amorphous gallium zinc oxide with an atomic Ga:Zn ratio of 2:1, O atom (neighbours Ga at 1.93 Å (which has 4 O), Ga at 2.01 Å (4 O), Zn at 2.10 Å (4 O), Zn at 2.12 Å (4 O); 2.54 Å from the defect) at an O vacancy (charge +2; the missing O was bonded to 2 Ga and 1 Zn; nearest metals Ga at 2.0 Å, Ga at 2.4 Å, Zn at 2.9 Å, Ga at 3.0 Å and Zn at 3.7 Å) by r2SCAN with a full core hole (remark: such values missed their lab check; a learned potential made the glass; includes a lasting rearrangement of the glass) -> shift of the onset of the O K-edge absorption (relative to the same atom without the defect) 0.29 eV, shift of the centroid of the O K-edge absorption (relative to the same atom without the defect) -0.29 eV
amorphous gallium zinc oxide with an atomic Ga:Zn ratio of 1:1, O atom (of those within 4 Å) whose 1s level changes most at an O vacancy (charge +2) by r2SCAN with a full core hole (remark: such values missed their lab check; a learned potential made the glass; most sites include a lasting rearrangement of the glass) -> shift of the onset of the O K-edge absorption (relative to the same atom without the defect, mean over 36 sites) 0.01 eV, shift of the onset of the O K-edge absorption (relative to the same atom without the defect, lowest of 36 sites) -0.98 eV, shift of the onset of the O K-edge absorption (relative to the same atom without the defect, highest of 36 sites) 1.18 eV, scatter (1σ) of the shift of the onset of the O K-edge absorption (over 36 sites) 0.51 eV, shift of the onset of the O K-edge absorption (relative to the same atom without the defect, mean over the 12 sites where it's bonded to 2 Ga and 1 Zn) -0.03 eV, shift of the onset of the O K-edge absorption (relative to the same atom without the defect, mean over the 3 sites where it's bonded to 2 Ga and 2 Zn) 0.32 eV
amorphous In-Ga oxide (In:Ga = 1:5), O atom (neighbours Ga at 1.78 Å (which has 4 O), Ga at 1.86 Å (5 O); 2.41 Å from the defect) at an O vacancy (charge +2; the missing O was bonded to 3 Ga; nearest metals Ga at 1.9 Å, Ga at 2.2 Å, Ga at 2.8 Å, Ga at 3.0 Å and Ga at 3.3 Å) by r2SCAN with half a core hole (remark: such values missed their lab check; a learned potential made the glass; includes a lasting rearrangement of the glass) -> shift of the onset of the O K-edge absorption (relative to the same atom without the defect) -1.06 eV, shift of the centroid of the O K-edge absorption (relative to the same atom without the defect) -0.54 eV
amorphous InGaZnO4 of low density (5.24 g/cm³), O atom (neighbours Zn at 1.92 Å (which has 4 O), In at 2.07 Å (4 O), In at 2.12 Å (4 O); 1.87 Å from the defect) at an O vacancy (charge +2; the missing O was bonded to 1 In, 1 Ga and 1 Zn; nearest metals Zn at 1.8 Å, In at 2.3 Å, Ga at 2.5 Å, Ga at 3.5 Å and In at 4.0 Å) by LAK with a full core hole on r2SCAN geometries (remark: such values missed their lab check; a learned potential made the glass; includes a lasting rearrangement of the glass) -> shift of the onset of the O K-edge absorption (relative to the same atom without the defect) 0.74 eV, shift of the centroid of the O K-edge absorption (relative to the same atom without the defect) -0.39 eV
amorphous In-Zn oxide (In:Zn = 5:1), O atom (of a hydroxyl; neighbours In at 2.20 Å (which has 6 O), In at 2.23 Å (6 O), In at 2.29 Å (6 O); H at 0.995 Å; 1.0 Å from the defect) at interstitial H (charge +1; as a hydroxyl; nearest metals In at 2.6 Å, In at 2.7 Å, In at 2.7 Å, In at 2.8 Å and In at 3.0 Å) by r2SCAN with half a core hole (remark: such values missed their lab check; a learned potential made the glass) -> shift of the onset of the O K-edge absorption (relative to the same atom without the defect) 2.25 eV, shift of the centroid of the O K-edge absorption (relative to the same atom without the defect) 1.60 eV
am-Ga₂O₃, O atom (neighbours Ga at 1.88 Å (which has 5 O), Ga at 1.89 Å (4 O), Ga at 1.95 Å (4 O); 2.91 Å from the defect) at an O vacancy (charge 0; the missing O was bonded to 3 Ga; nearest metals Ga at 2.1 Å, Ga at 2.1 Å, Ga at 2.3 Å, Ga at 3.0 Å and Ga at 3.2 Å) by r2SCAN with half a core hole (remark: such values missed their lab check; a learned potential made the glass) -> shift of the onset of the O K-edge absorption (relative to the same atom without the defect) -0.52 eV, shift of the centroid of the O K-edge absorption (relative to the same atom without the defect) -0.19 eV
In-Ga-Zn oxide (amorphous, 1:4:1 metal atomic ratio), O atom (of a hydroxyl; neighbours Ga at 1.94 Å (which has 5 O), In at 2.09 Å (5 O); H at 0.987 Å; 0.99 Å from the defect) at interstitial H (charge +1; as a hydroxyl; nearest metals Ga at 2.4 Å, Ga at 2.6 Å, In at 2.6 Å, Ga at 2.8 Å and Ga at 2.9 Å) by r2SCAN with half a core hole (remark: such values missed their lab check; a learned potential made the glass; includes a lasting rearrangement of the glass) -> shift of the onset of the O K-edge absorption (relative to the same atom without the defect) 1.64 eV, shift of the centroid of the O K-edge absorption (relative to the same atom without the defect) 1.93 eV
amorphous In-Ga oxide (In:Ga = 1:1), O atom (of a hydroxyl; neighbours Ga at 1.98 Å (which has 5 O), In at 2.03 Å (4 O); H at 0.990 Å; 0.99 Å from the defect) at interstitial H (charge +1; as a hydroxyl; nearest metals In at 2.4 Å, Ga at 2.4 Å, Ga at 2.5 Å, In at 2.6 Å and In at 3.8 Å) by r2SCAN with a full core hole (remark: such values missed their lab check; a learned potential made the glass) -> shift of the onset of the O K-edge absorption (relative to the same atom without the defect) 1.64 eV, shift of the centroid of the O K-edge absorption (relative to the same atom without the defect) 1.00 eV
amorphous indium zinc oxide with an atomic In:Zn ratio of 1:1, O atom (of a hydroxyl; neighbours Zn at 2.03 Å (which has 4 O), In at 2.22 Å (6 O), In at 2.41 Å (5 O); H at 0.980 Å; 0.98 Å from the defect) at interstitial H (charge +1; as a hydroxyl; nearest metals In at 2.4 Å, Zn at 2.4 Å, In at 2.7 Å, Zn at 2.7 Å and In at 2.7 Å) by r2SCAN with half a core hole (remark: such values missed their lab check; a learned potential made the glass) -> shift of the onset of the O K-edge absorption (relative to the same atom without the defect) 2.36 eV, shift of the centroid of the O K-edge absorption (relative to the same atom without the defect) 1.30 eV
In-Ga-Zn oxide (amorphous, 1:1:2 metal atomic ratio), O atom (neighbours Ga at 1.87 Å (which has 4 O), Zn at 2.00 Å (4 O), In at 2.04 Å (4 O); 2.48 Å from the defect) at an O vacancy (charge +2; the missing O was bonded to 1 In, 1 Ga and 1 Zn; nearest metals In at 2.2 Å, Ga at 2.3 Å, Zn at 2.4 Å, Zn at 3.2 Å and Zn at 3.3 Å) by r2SCAN with a full core hole (remark: such values missed their lab check; a learned potential made the glass) -> shift of the onset of the O K-edge absorption (relative to the same atom without the defect) -1.32 eV, shift of the centroid of the O K-edge absorption (relative to the same atom without the defect) -0.25 eV
In-Ga-Zn oxide (amorphous, 2:1:1 metal atomic ratio), O atom (neighbours In at 2.05 Å (which has 4 O), In at 2.07 Å (5 O), In at 2.12 Å (5 O); 2.22 Å from the defect) at an O vacancy (charge +2; the missing O was bonded to 2 In and 2 Ga; nearest metals In at 2.2 Å, In at 2.5 Å, Ga at 2.5 Å, Ga at 2.6 Å and In at 3.0 Å) by r2SCAN with a full core hole (remark: such values missed their lab check; a learned potential made the glass; includes a lasting rearrangement of the glass) -> shift of the onset of the O K-edge absorption (relative to the same atom without the defect) 0.32 eV, shift of the centroid of the O K-edge absorption (relative to the same atom without the defect) -0.07 eV
In-Ga-Zn oxide (amorphous, 10:1:1 metal atomic ratio), O atom (neighbours Ga at 1.81 Å (which has 4 O), Zn at 1.88 Å (4 O), In at 2.15 Å (5 O); 3.6 Å from the defect) at an O vacancy (charge 0; the missing O was bonded to 2 In and 1 Ga; nearest metals In at 1.7 Å, Ga at 1.8 Å, In at 2.6 Å, Zn at 3.7 Å and Ga at 3.8 Å) by LAK with a full core hole on r2SCAN geometries (remark: such values missed their lab check; a learned potential made the glass) -> shift of the onset of the O K-edge absorption (relative to the same atom without the defect) 0.09 eV, shift of the centroid of the O K-edge absorption (relative to the same atom without the defect) 0.12 eV
amorphous gallium zinc oxide with an atomic Ga:Zn ratio of 5:1, O atom (neighbours Ga at 1.80 Å (which has 4 O), Ga at 1.84 Å (3 O); 2.34 Å from the defect) at an O vacancy (charge 0; the missing O was bonded to 3 Ga; nearest metals Ga at 1.2 Å, Ga at 1.7 Å, Ga at 2.6 Å, Ga at 3.1 Å and Ga at 3.1 Å) by r2SCAN with a full core hole (remark: such values missed their lab check; a learned potential made the glass; includes a lasting rearrangement of the glass) -> shift of the onset of the O K-edge absorption (relative to the same atom without the defect) -1.13 eV, shift of the centroid of the O K-edge absorption (relative to the same atom without the defect) -0.49 eV
amorphous indium zinc oxide with an atomic In:Zn ratio of 2:1, O atom (neighbours In at 2.10 Å (which has 5 O), In at 2.11 Å (3 O), In at 2.29 Å (6 O); 2.41 Å from the defect) at an O vacancy (charge 0; the missing O was bonded to 4 In; nearest metals In at 1.7 Å, In at 2.4 Å, In at 2.5 Å, In at 2.8 Å and Zn at 3.7 Å) by r2SCAN with a full core hole (remark: such values missed their lab check; a learned potential made the glass; includes a lasting rearrangement of the glass) -> shift of the onset of the O K-edge absorption (relative to the same atom without the defect) -1.13 eV, shift of the centroid of the O K-edge absorption (relative to the same atom without the defect) -0.05 eV
amorphous indium gallium oxide with an atomic In:Ga ratio of 1:2, O atom (neighbours Ga at 1.81 Å (which has 4 O), In at 2.10 Å (6 O), In at 2.11 Å (6 O); 3.83 Å from the defect) at an O vacancy (charge +2; the missing O was bonded to 1 In and 2 Ga; nearest metals Ga at 1.8 Å, Ga at 2.2 Å, In at 2.7 Å, Ga at 3.5 Å and Ga at 3.5 Å) by LAK with a full core hole on r2SCAN geometries (remark: such values missed their lab check; a learned potential made the glass; includes a lasting rearrangement of the glass) -> shift of the onset of the O K-edge absorption (relative to the same atom without the defect) -0.34 eV, shift of the centroid of the O K-edge absorption (relative to the same atom without the defect) -0.25 eV
In-Ga-Zn oxide (amorphous, 3:2:1 metal atomic ratio), O atom (neighbours Ga at 1.82 Å (which has 4 O), In at 2.13 Å (6 O), In at 2.19 Å (6 O); 3.36 Å from the defect) at an O vacancy (charge +2; the missing O was bonded to 1 In and 2 Ga; nearest metals In at 2.3 Å, Ga at 2.3 Å, Ga at 2.4 Å, In at 2.9 Å and In at 3.4 Å) by r2SCAN with half a core hole (remark: such values missed their lab check; a learned potential made the glass; includes a lasting rearrangement of the glass) -> shift of the onset of the O K-edge absorption (relative to the same atom without the defect) -0.58 eV, shift of the centroid of the O K-edge absorption (relative to the same atom without the defect) 0.07 eV
In-Ga-Zn oxide (amorphous, 2:1:3 metal atomic ratio), O atom (of a hydroxyl; neighbours Ga at 1.91 Å (which has 4 O), Zn at 2.23 Å (5 O), In at 2.30 Å (6 O); H at 1.012 Å; 1.01 Å from the defect) at interstitial H (charge +1; as a hydroxyl; nearest metals Ga at 2.2 Å, Zn at 2.4 Å, Zn at 2.6 Å, Ga at 2.9 Å and In at 2.9 Å) by LAK with a full core hole on r2SCAN geometries (remark: such values missed their lab check; a learned potential made the glass) -> shift of the onset of the O K-edge absorption (relative to the same atom without the defect) 1.82 eV, shift of the centroid of the O K-edge absorption (relative to the same atom without the defect) 0.87 eV
amorphous indium gallium oxide with an atomic In:Ga ratio of 3:1, O atom (neighbours Ga at 1.91 Å (which has 4 O), In at 2.25 Å (5 O), In at 2.26 Å (5 O), In at 2.53 Å (6 O); 3.18 Å from the defect) at an O vacancy (charge +2; the missing O was bonded to 2 In and 2 Ga; nearest metals Ga at 2.3 Å, In at 2.3 Å, Ga at 2.4 Å, In at 2.6 Å and Ga at 3.4 Å) by r2SCAN with a full core hole (remark: such values missed their lab check; a learned potential made the glass; includes a lasting rearrangement of the glass) -> shift of the onset of the O K-edge absorption (relative to the same atom without the defect) 0.62 eV, shift of the centroid of the O K-edge absorption (relative to the same atom without the defect) -0.24 eV